Calculated properties

compound & symmetry & theory & result \\
\hline
strontium scandium platinum arsenide (Sr$_{2}$ScPt$_{3}$As$_{4}$) & P$\bar{4}$m2 & DFT-r2SCAN & nearest neighbours (Pt–As) 2.51 Å; nearest neighbours (Sc–As) 2.68 Å; nearest neighbours (Sr–As) 3.31 Å \\
titanium palladium telluride (TiPd$_{9}$Te$_{2}$) & P4/mmm & DFT-r2SCAN & nearest neighbours (Pd–Pd) 2.72 Å; nearest neighbours (Ti–Pd) 2.72 Å; nearest neighbours (Pd–Te) 2.82 Å \\
CrFe$_{2}$Ir$_{3}$ intermetallic & Cmmm & DFT-r2SCAN & nearest neighbours (Fe–Ir) 2.60 Å; nearest neighbours (Cr–Ir) 2.63 Å \\
Sm4Co3Ga16 & P4/mmm & DFT-r2SCAN & nearest neighbours (Co–Ga) 2.39 Å; nearest neighbours (Ga–Ga) 2.52 Å; nearest neighbours (Sm–Ga) 3.01 Å \\
calcium rhodium antimonide (CaRhSb$_{2}$) & P4/nmm & DFT-r2SCAN & nearest neighbours (Rh–Sb) 2.62 Å; nearest neighbours (Sb–Sb) 3.08 Å; nearest neighbours (Ca–Sb) 3.28 Å \\
SmBiO$_{2}$Br$_{2}$ & P4mm & r²SCAN+rVV10 & nearest neighbours (Bi–O) 2.31 Å; nearest neighbours (Sm–O) 2.31 Å; nearest neighbours (Sm–Br) 3.15 Å; nearest neighbours (Bi–Br) 3.22 Å \\
calcium copper silicide (CaCu$_{4}$Si$_{2}$) & I4/mcm & DFT-r2SCAN & nearest neighbours (Cu–Cu) 2.36 Å; nearest neighbours (Cu–Si) 2.41 Å; nearest neighbours (Ca–Cu) 2.96 Å \\
RbP$_{2}$IO$_{8}$ & C2/m & DFT-r2SCAN & nearest neighbours (P–O) 1.48 Å; nearest neighbours (I–O) 2.06 Å; nearest neighbours (Rb–O) 2.96 Å \\
YPd4AuAl2 & I4/mmm & DFT-r2SCAN & nearest neighbours (Pd–Al) 2.57 Å; nearest neighbours (Y–Au) 2.97 Å \\
Sr$_{2}$In$_{3}$ intermetallic & Fdd2 & DFT-r2SCAN & nearest neighbours (In–In) 2.99 Å; nearest neighbours (Sr–In) 3.40 Å \\
Ag$_{2}$GeS$_{3}$ & P2$_{1}$/c & DFT-r2SCAN & nearest neighbours (Ge–S) 2.18 Å; nearest neighbours (Ag–S) 2.51 Å \\
lanthanum manganese palladium antimonide (La$_{2}$MnPd$_{3}$Sb$_{4}$) & P$\bar{4}$m2 & DFT-r2SCAN & nearest neighbours (Pd–Sb) 2.62 Å; nearest neighbours (Mn–Sb) 2.73 Å; nearest neighbours (La–Sb) 3.46 Å \\
lanthanum yttrium antimonide (LaY$_{2}$Sb$_{3}$) & P$\bar{3}$m1 & r²SCAN+rVV10 & nearest neighbours (Y–Sb) 3.11 Å; nearest neighbours (La–Sb) 3.23 Å \\
Ca2Ir2Si2B & C2/m & DFT-r2SCAN & nearest neighbours (Ir–B) 1.93 Å; nearest neighbours (Ir–Si) 2.39 Å; nearest neighbours (Ca–B) 2.72 Å \\
BaMo(AsO$_{4}$)$_{2}$ & P$\bar{3}$ & r²SCAN+U & nearest neighbours (As–O) 1.66 Å; nearest neighbours (Mo–O) 2.02 Å; nearest neighbours (Ba–O) 2.96 Å \\
BaMg$_{9}$Zn$_{2}$ intermetallic & I4$_{1}$/amd & DFT-r2SCAN & nearest neighbours (Mg–Zn) 2.89 Å; nearest neighbours (Ba–Mg) 3.76 Å \\
VIBr$_{3}$ & Pmn2$_{1}$ & r²SCAN+U+rVV10 & nearest neighbours (V–Br) 2.29 Å; nearest neighbours (V–I) 2.50 Å \\
magnesium tin fluoride (MgSnF$_{4}$) & C2/c & DFT-r2SCAN & nearest neighbours (Mg–F) 1.95 Å; nearest neighbours (Sn–F) 2.41 Å \\
C$_{20}$H$_{12}$B$_{2}$Br$_{2}$ & P2$_{1}$/c & r²SCAN+rVV10 & nearest neighbours (C–H) 1.08 Å; nearest neighbours (C–C) 1.37 Å; nearest neighbours (C–B) 1.54 Å; nearest neighbours (B–Br) 1.95 Å \\
sodium cadmium nickel chloride (Na$_{2}$CdNiCl$_{6}$) & R3 & r²SCAN+U & nearest neighbours (Ni–Cl) 2.43 Å; nearest neighbours (Cd–Cl) 2.60 Å; nearest neighbours (Na–Cl) 2.71 Å \\
indium molybdenum oxide (InMoO$_{4}$) & Cmmm & r²SCAN+U & nearest neighbours (Mo–O) 1.89 Å; nearest neighbours (In–O) 2.15 Å \\
calcium platinum boride (CaPt$_{5}$B$_{2}$) & Immm & DFT-r2SCAN & nearest neighbours (Pt–B) 2.09 Å; nearest neighbours (Ca–Pt) 3.06 Å \\
lanthanum copper silicide (LaCu$_{3}$Si) & Cmcm & DFT-r2SCAN & nearest neighbours (Cu–Si) 2.36 Å; nearest neighbours (La–Si) 3.18 Å \\
Sr2Au2Bi & Immm & r²SCAN+rVV10 & nearest neighbours (Au–Au) 2.74 Å; nearest neighbours (Au–Bi) 3.11 Å; nearest neighbours (Sr–Au) 3.23 Å \\
Ca$_{6}$Rh$_{2}$Au intermetallic & Immm & DFT-r2SCAN & nearest neighbours (Rh–Rh) 2.65 Å; nearest neighbours (Ca–Rh) 2.84 Å; nearest neighbours (Rh–Au) 2.95 Å; nearest neighbours (Ca–Au) 3.21 Å \\
Sc$_{6}$C$_{2}$SeS$_{3}$ & C2/m & DFT-r2SCAN & nearest neighbours (Sc–C) 2.26 Å; nearest neighbours (Sc–S) 2.50 Å; nearest neighbours (Sc–Se) 2.64 Å \\
V$_{3}$MnFe$_{2}$ intermetallic & Cmmm & DFT-r2SCAN & nearest neighbours (V–Fe) 2.56 Å; nearest neighbours (V–Mn) 2.58 Å \\
Ba$_{3}$Rh$_{2}$Zn$_{4}$ intermetallic & C2/m & DFT-r2SCAN & nearest neighbours (Rh–Zn) 2.47 Å; nearest neighbours (Ba–Zn) 3.35 Å; nearest neighbours (Ba–Rh) 3.37 Å \\
zinc gold gallium telluride (Zn$_{2}$AuGaTe$_{4}$) & I$\bar{4}$2m & r²SCAN+rVV10 & nearest neighbours (Ga–Te) 2.63 Å; nearest neighbours (Zn–Te) 2.64 Å; nearest neighbours (Au–Te) 2.71 Å \\
TmAu$_{3}$Al$_{7}$ intermetallic & R$\bar{3}$c & DFT-r2SCAN & nearest neighbours (Au–Al) 2.57 Å; nearest neighbours (Tm–Au) 3.22 Å \\
hafnium chromium germanide (Hf$_{2}$CrGe$_{2}$) & P4/mbm & DFT-r2SCAN & nearest neighbours (Ge–Ge) 2.56 Å; nearest neighbours (Cr–Ge) 2.58 Å; nearest neighbours (Hf–Ge) 2.68 Å \\
yttrium chromium sulfide (YCrS$_{3}$) & Pnma & DFT-r2SCAN & nearest neighbours (Cr–S) 2.41 Å; nearest neighbours (Y–S) 2.69 Å \\